formula  symmetry  case  theory  remark  energy of formation [eV]
monoclinic Mg2Hg2ZnTe5  Cm, #8  neutral Hg vacancy (site 1 of 2), 30-atom cell, from the pure elements  PBEsol  -  1.97
orthorhombic Sc2InAl3N6  Amm2, #38  neutral Sc vacancy (site 1 of 2), 24-atom cell, from the pure elements  revPBE  doubtful: it includes the strain energy of another functional's geometry  8.30
RuCuAl  F-43m  neutral Ru vacancy, 24-atom cell, from the pure elements  r²SCAN  doubtful: it includes the strain energy of another functional's geometry  0.13
rhombohedral ordered In1.5Al0.5O3  R3, #146  neutral In vacancy (site 3 of 3), 40-atom cell, from the pure elements  PET-OMat-S (machine-learned potential)  -  7.79
monoclinic ordered GaAs0.8Sb0.2  Cm, #8  neutral interstitial F, 30-atom cell, from the pure elements  PBEsol  -  -2.09
rhombohedral CoNiGe4  R-3m, #166  neutral Ge-on-Co antisite defect, 24-atom cell, from the pure elements  optB88-vdW  doubtful: it includes the strain energy of another functional's geometry  2.76
Ta3SiC4  P-43m  neutral Ta vacancy, 32-atom cell, from the pure elements  SevenNet-0 (machine-learned potential)  -  4.59
triclinic Mg3CdZn2O6  P1, #1  neutral O vacancy (site 6 of 6), 24-atom cell, from the pure elements  MACE-MPA-0 (machine-learned potential)  -  3.99
half-Heusler IrMnSb  F-43m, #216  neutral Ir-on-Mn antisite defect, 24-atom cell, from the pure elements  PET-OMat-S (machine-learned potential)  -  1.02
Ba2SrHf3O9  P2/m  neutral Ba vacancy, 30-atom cell, from the pure elements  PBEsol  -  8.76
rhombohedral ordered Cd0.5Zn0.5O  R3m, #160  neutral native Zn interstitial, 28-atom cell, from the pure elements  MACE-MPA-0 (machine-learned potential)  -  0.90
trigonal ZrPtS2Se2  P3m1, #156  neutral Se vacancy (next to 3 Pt), 24-atom cell, from the pure elements  LDA  doubtful: it includes the strain energy of another functional's geometry  2.37
tetragonal ordered Cd0.5Zn0.5Se  P-4m2, #115  neutral Zn vacancy, under +3% of biaxial strain in the (001) plane, 32-atom cell, from the pure elements  WC  doubtful: it includes the strain energy of another functional's geometry  3.06
trigonal SnSi4C3Ge2  P3m1, #156  neutral Si vacancy (site 3 of 4), 30-atom cell, from the pure elements  LDA  doubtful: it includes the strain energy of another functional's geometry  2.28
orthorhombic TiSi3C4  Pmm2, #25  neutral Ti vacancy, 32-atom cell, from the pure elements  r²SCAN  doubtful: it includes the strain energy of another functional's geometry  7.15
β-zirconium nitride iodide  -  neutral Zr vacancy, 24-atom cell, from the pure elements  LDA  -  9.92
monoclinic ordered Sc0.8Al0.2N  C2/m, #12  neutral Sc vacancy (site 1 of 2), 30-atom cell, from the pure elements  r²SCAN  doubtful: it includes the strain energy of another functional's geometry  9.91
Ag5CuSn2  Pmm2  neutral Ag vacancy (site 1 of 3), 32-atom cell, from the pure elements  r²SCAN  doubtful: it includes the strain energy of another functional's geometry  0.16
rhombohedral ScBiFe2O6  R3, #146  neutral Bi vacancy, 40-atom cell, from the pure elements  PBE  -  2.72
tetragonal Cu2TlTe2  I4/mmm, #139  neutral Tl-on-Te antisite defect, 25-atom cell, from the pure elements  PBEsol  -  1.02
SnGeBi4Se4Te4  -  neutral Te vacancy (site 4 of 4) in a sheet, 28-atom cell, from the pure elements  LDA  doubtful: it includes the strain energy of another functional's geometry  1.95
Bi5SbTe9  -  neutral Bi-on-Te antisite defect (site 7 of 9) in a sheet, 30-atom cell, from the pure elements  r²SCAN  -  1.28
Zn2SeTe  R3m  neutral Zn-on-Se antisite, 28-atom cell, from the pure elements  PBEsol  -  4.14
rhombohedral ScBi2FeO6  R3, #146  neutral O vacancy (site 1 of 2), 30-atom cell, from the pure elements  PBEsol  not the ground state  3.98